Simulation summary

Crystal & Symmetry & Method & Result \\
\hline
CaLaFeSnO6 & Pc & r2SCAN+U & maximum longitudinal piezoelectric strain coefficient 1.6 pC/N; highest longitudinal piezoelectric stress constant 0.21 C/m²; largest thin-film transverse piezoelectric coefficient e31,f 0.36 C/m²; hydrostatic piezoelectric coefficient dh 0.5 pC/N; largest shear component of the piezoelectric tensor dij 2.6 pC/N \\
CrTaO4 & I41md & r2SCAN+rVV10 & maximum longitudinal piezoelectric strain coefficient 1.43 pC/N; highest longitudinal piezoelectric stress constant 0.35 C/m²; largest thin-film transverse piezoelectric coefficient e31,f 0.42 C/m²; hydrostatic piezoelectric coefficient dh 0.2 pC/N; minimum principal converse piezoelectric coefficient d with the field along the polar axis -0.7 pC/N; largest shear component of the piezoelectric tensor dij 3.6 pC/N \\
PaV3O6 & R3 & r2SCAN & maximum longitudinal piezoelectric strain coefficient 4.3 pC/N; highest longitudinal piezoelectric stress constant 0.69 C/m²; largest thin-film transverse piezoelectric coefficient e31,f 0.98 C/m²; hydrostatic piezoelectric coefficient dh 4.3 pC/N; minimum principal converse piezoelectric coefficient d with the field along the polar axis -2.9 pC/N; largest shear component of the piezoelectric tensor dij 8.2 pC/N \\
Ba9Ca3La4Fe8O30 & P1 & r2SCAN+U & maximum longitudinal piezoelectric strain coefficient 3.4 pC/N; highest longitudinal piezoelectric stress constant 0.39 C/m²; largest thin-film transverse piezoelectric coefficient e31,f 0.49 C/m²; hydrostatic piezoelectric coefficient dh 2.1 pC/N; largest shear component of the piezoelectric tensor dij 7.07 pC/N \\
Zr15VO32 & P1 & r2SCAN & maximum longitudinal piezoelectric strain coefficient 1.9 pC/N; highest longitudinal piezoelectric stress constant 0.45 C/m²; largest thin-film transverse piezoelectric coefficient e31,f 0.34 C/m²; hydrostatic piezoelectric coefficient dh 1.2 pC/N; largest shear component of the piezoelectric tensor dij 3.4 pC/N \\
Sr2FeAl3O8 & P21 & r2SCAN+U & maximum longitudinal piezoelectric strain coefficient 10.4 pC/N; highest longitudinal piezoelectric stress constant 1.01 C/m²; largest thin-film transverse piezoelectric coefficient e31,f 0.46 C/m²; hydrostatic piezoelectric coefficient dh 7.0 pC/N; minimum principal converse piezoelectric coefficient d with the field along the polar axis -4.4 pC/N; largest shear component of the piezoelectric tensor dij 11.38 pC/N \\
chromium metaphosphate (CrP3O9) & Cc & r2SCAN+U & maximum longitudinal piezoelectric strain coefficient 0.9 pC/N; highest longitudinal piezoelectric stress constant 0.10 C/m²; largest thin-film transverse piezoelectric coefficient e31,f 0.10 C/m²; hydrostatic piezoelectric coefficient dh 0.7 pC/N; largest shear component of the piezoelectric tensor dij 1.6 pC/N \\
Gd3GaO6 & Cmc21 & r2SCAN & maximum longitudinal piezoelectric strain coefficient 2.5 pC/N; highest longitudinal piezoelectric stress constant 0.25 C/m²; largest thin-film transverse piezoelectric coefficient e31,f 0.35 C/m²; hydrostatic piezoelectric coefficient dh 0.4 pC/N; minimum principal converse piezoelectric coefficient d with the field along the polar axis -1.18 pC/N; largest shear component of the piezoelectric tensor dij 6.0 pC/N \\
Ni2FeSbO6 & R3 & r2SCAN+U & maximum longitudinal piezoelectric strain coefficient 3.1 pC/N; highest longitudinal piezoelectric stress constant 0.63 C/m²; largest thin-film transverse piezoelectric coefficient e31,f 0.55 C/m²; hydrostatic piezoelectric coefficient dh 0.8 pC/N; minimum principal converse piezoelectric coefficient d with the field along the polar axis 0.2 pC/N; largest shear component of the piezoelectric tensor dij 6.2 pC/N \\
betaII-lithium iron silicate & - & r2SCAN+U & maximum longitudinal piezoelectric strain coefficient 11.1 pC/N; highest longitudinal piezoelectric stress constant 1.11 C/m²; largest thin-film transverse piezoelectric coefficient e31,f 1.07 C/m²; hydrostatic piezoelectric coefficient dh 2.3 pC/N; minimum principal converse piezoelectric coefficient d with the field along the polar axis -4.9 pC/N; largest shear component of the piezoelectric tensor dij 14.2 pC/N \\